Calculated properties

With r2SCAN+rVV10, we obtain for an N atom (in C6H18N3Ti; bonded to 2 C and Ti) of the adsorbed product of the step Ti(NMe2)4 → Ti(NMe2)3* + NMe2* on bare Pd(111) surface (θ = 0.95 nm⁻²) (remark: the product may have lower forms) a shortest N–C bond length of 1.44 Å, a maximum N–C bond length of 1.45 Å, a bonded N–Ti distance of 1.91 Å and a vertical distance above the highest heavy atom of the adsorbate-free surface of 3.4 Å.
Calculations on an N atom (bonded to 2 C and Ta) of intact adsorbed Ta(NtBu)(NEt2)3 on clean β-Si$_3$N$_4$(0001) surface (θ = 0.67 nm⁻²) with r2SCAN+rVV10 (remark: the surface is metastable, as it has a lower form) yield a shortest N–C bond length of 1.47 Å, a maximum N–C bond length of 1.48 Å, a bonded N–Ta distance of 2.03 Å and a vertical distance above the highest heavy atom of the adsorbate-free surface of 4.2 Å.